HSE06 (partly with r²SCAN force constants) + T-matrix and Boltzmann transport run on 4H-silicon carbide [P63mc], substitutional Fe impurity at the Si site (FeSi), 4H polytype, hexagonal (h) Si site, charge +1, 1 unpaired electron, no free-carrier scattering, 1e20 defects/cm³, averaged over directions (remark: the same calculation in r2SCAN missed its lab check on dopants that give free carriers; the defect's scattering is probably a little low; leaves out scattering by the defect's spin or reorientation; from a small supercell, whose images affect the defect strongly) finished: κ_lat at room temperature with boundary scattering (L = 20 nm) = 25.0 W m⁻¹ K⁻¹, κ_lat at room temperature with boundary scattering (L = 100 nm) = 53.3 W m⁻¹ K⁻¹, κ_lat at room temperature with boundary scattering (L = 1000 nm) = 104 W m⁻¹ K⁻¹
PBE0-D3(BJ)//ωB97X-D3(BJ) run on gas-phase dissociative ionization e⁻ + GaMe(NEt2) → GaMe⁺ + NEt2 + 2 e⁻ (remark: not checked against measurements) finished: reaction threshold energy from thermochemistry at 0 K = 9.22 eV
optB88-vdW//r²SCAN+rVV10 run on methyl-terminated amorphous SiO2 with residual OH (2.8 Si-CH3 and 1.4 OH per nm²), a model of SiOCH, 1,2-ethanedithiol adsorbed, 1.45 nm² cell (remark: not checked against measurements; one patch of a glass that a learned potential made; the slab may have a lower form) finished: molecular E_ads, negative for exothermic adsorption = -0.99 eV
HSE06-D3//r²SCAN+rVV10 run on H2S adsorbed on GaAs(100)-(2×2), ending in As-S pairs, coverage 0.78 per nm², intact (remark: not checked against measurements) finished: energy of adsorption, negative when adsorption is favorable = -0.46 eV
HSE06 on r²SCAN geometries run on amorphous In-Ga-Zn oxide (In:Ga:Zn = 2:1:1), In atom (bonded to 5 O at 2.02 to 2.27 Å), defect-free, quenched sample 4 (remark: such values missed their lab check, which had only other elements; a learned potential made the glass) finished: ¹¹⁵In NMR quadrupolar coupling parameter C_Q = -208 MHz
HSE06 ΔSCF on r²SCAN+rVV10 geometries run on bare (0001) surface of α-Al2O3, Si atom (in H8NSi3; bonded to 3 H and N; one of 2 alike) of reacted trisilylamine (split into H8NSi3 (on Al and O) and H (on Al)), coverage 0.73 per nm² (remark: not checked against measurements; other products may be lower) finished: Si 2p3/2 core-electron binding energy shift (ΔCEBE) relative to Si attached to 3 H and N in an isolated SiH3(NSi2H6) molecule = -1.46 eV
r²SCAN+rVV10 run on wurtzite AlN with Be on 4.17% of the cation sites and Ge on 4.17% of the cation sites, stress-free, one quasi-random Al44Be2Ge2N48 cell finished: mean Born effective charge of N, ⊥ c = -2.52 e, mean Z*zz of N (z ∥ c) = -2.68 e
LAK on r²SCAN geometries run on a-InGaO (In:Ga = 1:2), O atom (bonded to 2 In and 1 Ga; 3.16 Å from the defect) at an O vacancy holding one H (charge +1; as H on metal; the missing O was bonded to 2 In and 1 Ga; nearest metals Ga at 1.9 Å, In at 2.2 Å, In at 2.4 Å, Ga at 3.0 Å and Ga at 3.4 Å) (remark: such values missed their lab check; a learned potential made the glass; the sign means little, as η is near 1) finished: ¹⁷O QCC (C_Q) = -5.08 MHz
rev-vdW-DF2 run on CH3OH on Mo(110) finished: d(O_ads–Mo_surf), shortest = 2.25 Å, internal C-H bond length of the adsorbate = 1.10 Å, internal C-O bond length of the adsorbate = 1.45 Å, internal O-H bond length of the adsorbate = 0.98 Å
HSE06 on r²SCAN+rVV10 geometries run on SnS-type GeSe monolayer, in a form with no polar shift, on the polar form's lattice (remark: not checked against measurements) finished: total energy with respect to the polar structure = 518.86 meV per 4-atom cell
HSE06 ΔSCF on r²SCAN geometries run on InGaZnO4 in the amorphous phase, O atom (neighbours Ga at 1.88 Å (which has 5 O), Zn at 2.00 Å (5 O), In at 2.10 Å (5 O), In at 2.17 Å (5 O)), defect-free, quenched sample 1 (remark: not checked against measurements; a learned potential made the glass) finished: O 1s core-level shift (CLS) from the mean O binding energy in the pristine film = -0.17 eV
LAK on r²SCAN geometries run on amorphous In-Ga-Zn-O (In:Ga:Zn = 4:2:3), Zn atom (bonded to 4 O; to 3 O without the defect; 3.46 Å from the defect) at interstitial H (charge -1; as H on metal; nearest metals In at 1.9 Å, In at 1.9 Å, Zn at 3.5 Å, Zn at 3.5 Å and In at 3.6 Å) (remark: such values missed their lab check; a learned potential made the glass; usually not the lowest form at this charge; includes a lasting rearrangement of the glass; the sign means little, as η is near 1) finished: ⁶⁷Zn C_Q = -32.5 MHz
rev-vdW-DF2 on r²SCAN+rVV10 geometries run on non-crystalline SiO2 with 1 mol of OH per 6 mol of Si (simulation cell Si36O75H6), one He atom, at one cell's bottleneck, in a ring of 7 Si and 7 O atoms, centred 1.98 Å from the nearest atom of the undisturbed glass, closest contact He to H 2.07 Å (remark: not checked against measurements; the glass is a bond-switching model) finished: overall permeation barrier along the optimal minimum-energy path (MEP) through the glass, referenced to the isolated gas species = 0.32 eV, diffusion activation energy ED (maximum along the most favourable pathway through the glass, measured from the most stable site) = 0.38 eV
a collision-limit estimate on ωB97M(2)//PBE0-D3(BJ) run on gas-phase reaction SeMe(iBu) → SeMe + iBu (remark: not checked against measurements) finished: upper bound on log10(k∞/s⁻¹) at 200 °C = -10.3, upper bound on log10(k∞/s⁻¹) at 300 °C = -5.2, upper bound on log10(k∞/s⁻¹) at 400 °C = -1.5
r²SCAN on r²SCAN+rVV10 geometries run on bare Ru(0001) surface, Cl atom (in Cl3OW; bonded to W, and to 2 Ru of the surface) of reacted WOCl4 (split into Cl3OW (on Ru) and Cl (on Ru)), coverage 0.99 per nm² (remark: other products may be lower) finished: Bader charge on Cl in the ground state = -0.51 e, Bader charge of Cl with the core hole (hole charge included) = -0.04 e, number of electrons gained by the adsorbate on core-hole formation from Bader analysis, which overestimates the charge transfer = 0.66
ωB97M-V//PBE0-D3(BJ) run on the gas-phase reaction ZnH(SH) → ZnH + SH (remark: not checked against measurements) finished: BDE_298 = 362.8 kJ mol⁻¹, Gibbs free energy of reaction at 298 K and 1 bar = 324 kJ mol⁻¹, Gibbs free energy of reaction at 500 K and 1 bar = 297 kJ mol⁻¹, Gibbs free energy of reaction at 700 K and 1 bar = 271 kJ mol⁻¹